Simulation summary

Al1 Ba2 Nd1 O5 in #4; HSE (remark: 4f levels left out); calculated energy gap: 5.31 eV
As1 Cu1 Pt1 S2 in #36; HSE; calculated energy gap: 0.43 eV
B1 Co1 Ni2 in #63; r²SCAN; calculated energy gap: 0.00 eV
Lu1 Na5 O16 W4 in #88; r²SCAN; calculated energy gap: 4.98 eV
Al2 Mg3 Zn9 in #71; r²SCAN; calculated energy gap: 0.00 eV
Ba6Bi2PTe in P21/c; HSE; calculated energy gap: 0.00 eV
Mg2 Ni3 Sb1 in #166; r²SCAN; calculated energy gap: 0.00 eV
Fe1 Ga4 La1 in #51; r²SCAN; calculated energy gap: 0.00 eV